Computed values

isolated system of one neutral boron atom and one neutral silicon atom, lowest state found, head-on (180° c.m. scattering), c.m. energies | scalar-relativistic LDA (remark: not checked against measurements) | distance of closest approach (at 1 eV) 1.365 Å | distance of closest approach (at 3 eV) 1.302 Å | distance of closest approach (at 10 eV) 1.154 Å | distance of closest approach (at 30 eV) 0.921 Å | distance of closest approach (at 100 eV) 0.643 Å | distance of closest approach (at 300 eV) 0.4452 Å